Computed values

compound	space group	case	method	result
diamond cubic Si	Fd-3m	Ag on Si's site, charge -2, spin 1/2, about C1 symmetry	PBEsol on HSE06 geometries	net spin on all the Ag atoms 0.14 electrons; net spin on all the Si atoms 0.86 electrons
wurtzite zinc monoxide	-	Ag dopant on a Zn site, S = 1/2 center, net charge 0, symmetry ~C3v	PBEsol on HSE06 geometries	net spin on all the Ag atoms 0.34 electrons; net spin on all the O atoms 0.59 electrons; net spin on all the Zn atoms 0.07 electrons